{"compound": "ordered Ge0.75Si0.25(010) surface", "space_group": "Pmc21", "system": "13.7 Å layer with hydrogen surface passivation", "method": "DFT-LDA", "calculated E_gap [eV]": 0.51}
{"compound": "VPt3", "space_group": "P21/m", "system": "(100) surface, 9.4 Å film", "method": "MGGAC", "vacuum work function [eV]": 5.31}
{"compound": "Y6MnAs2", "space_group": "P-62m", "system": "(10-10) surface, 6.7 Å film", "method": "r²SCAN", "remark": "doubtful", "spin polarization P close to the Fermi level [%]": 9.07}
{"compound": "Ti6ZnBi", "space_group": "Pm-3", "system": "Ge substituting for Bi, 1 in 4", "method": "PBEsol+DMFT", "largest persistent d-electron local moment in the paramagnet [μB]": 0.292, "largest instantaneous d-shell magnetic moment [μB]": 1.711}
{"compound": "HfV2MoO10", "space_group": "Pmn21", "system": "substitutional Sn impurity at the vanadium site (site 2 of 2), on 1 of 4 sublattice sites", "method": "HSE", "substitutional energy [eV]": 6.62}
{"compound": "ordered In0.5Al0.5Se", "space_group": "R3m", "system": "neutral Se antisite on the Al site, supercell size: 28 atoms, reference: pure elements", "method": "GGA-PBEsol", "formation energy E_f [eV]": 2.90}
{"compound": "Pt12PdIn3", "space_group": "P4/mmm", "system": "Cd substituting for In (site 1 of 2), 1 in 6", "method": "SCAN+rVV10", "remark": "doubtful: it includes the strain energy of another functional's geometry", "substitutional energy [eV]": 0.78}
{"compound": "In4P2AsSb", "space_group": "P3m1", "method": "PET-OMat-S+D3(BJ) (machine-learned potential)", "remark": "without LO-TO splitting", "highest phonon wavenumber at q = 0 (without LO–TO splitting) [cm⁻¹]": 306}
{"compound": "stannite Cu2ZnGeS4", "space_group": "I-42m", "system": "W substituting for Ge, 1 in 4", "method": "HSE", "unit-cell parameter a [Å]": 5.331, "length of lattice vector c [Å]": 10.71, "average distance from the dopant site to its 4 nearest neighbors [Å]": 2.299, "ΔV_atom/V_atom [%]": 0.696}
{"compound": "Ta2Se3(010) surface", "space_group": "P21/m", "system": "5.0 Å slab", "method": "HSE12", "remark": "doubtful: it includes the strain energy of another functional's geometry", "surface formation energy [J m⁻²]": 0.66}
{"compound": "ScAsSe", "space_group": "I4/mmm", "system": "neutral vacancy on the Sc sublattice, simulation box of 30 atoms", "method": "r²SCAN", "average outward displacement of the defect's nearest neighbors [Å]": 0.018, "maximum atomic displacement in the host lattice [Å]": 0.115}
{"compound": "IrRh2Pt(110) surface", "space_group": "P4/mmm", "system": "9.6 Å slab", "method": "HSEsol+SOC", "remark": "doubtful: it includes the strain energy of another functional's geometry", "surface formation energy [J m⁻²]": 2.97}